With GGA-PBEsol, we obtain for Zn at the Ru/Ti coincidence interface (Ru(0001) ∥ Ti(0001)) (one solute per 1.01 nm² of interface, lattice-matched at 16:13 surface cells with a 13.9° twist, mismatch strain of 2.2% and 2.2% taken up by Ti) (remark: not checked against measurements; an idealized interface, with no sites tried inside the Ti) an energy change on moving the solute from a substitutional site in bulk Ru to the most stable segregation site of -0.58 eV.

Calculations on Mn at the coincidence interface of Ru(0001) with two sheets of graphene (one solute atom per 0.82 nm², matched at 13:16 surface cells, rotated by 13.9°, graphene strained by -1% and -1%) with r²SCAN+rVV10 (remark: not checked against measurements; an idealized interface, with no sites tried inside the graphene) yield an energy change on moving the solute from a substitutional site in bulk Ru to the most stable segregation site of -0.70 eV.

Calculations on Cr at the (21-31) twin boundary in hcp Ru (substituting for Ru 3.5 Å from the boundary plane, one solute atom per 0.93 nm²) with r²SCAN (remark: this method missed its lab check) yield an energy of the segregated solute minus that of the solute on a substitutional site in bulk Ru of -0.13 eV.

With r²SCAN, we obtain for interfacial In in the Ru(0001)/bcc-Ta(110) coincidence-lattice supercell (most compressed Ru site substituted, 0.76 nm² of interface per solute atom, supercell of 6:5 surface unit cells, rotated 19.5°, strain on Ta 0.2% and -1.8%) (remark: not checked against measurements; an idealized interface, with no sites tried inside the Ta) an energy of the segregated solute minus that of the solute on a substitutional site in bulk Ru of -0.10 eV.